| Formula | Case | Method | Remark | Log10 of the uptake rate on Pt(111) over that on SiO2 (250 °C) | Log10 of the uptake rate on Pt(111) over that on SiO2 (550 °C) |
|---|---|---|---|---|---|
| bare Pt(111) versus amorphous SiO2 with 4.1 OH per nm² | initial uptake of MoCl5 after the inhibitor trimethoxy(propyl)silane (100 Pa; a full layer wherever it stays), precursor at 10 Pa | transition-state theory on r2SCAN+rVV10 (no better than guessing on published processes) | this method missed its lab check on sticking probabilities; first steps on ideal surfaces, not a film's selectivity; one patch of a glass that a learned potential made; the slab has a lower form; this approach missed its lab check on selectivity; uptake on Pt(111) is rough; uptake on SiO2 may be too low | 1.0 | 2.2 |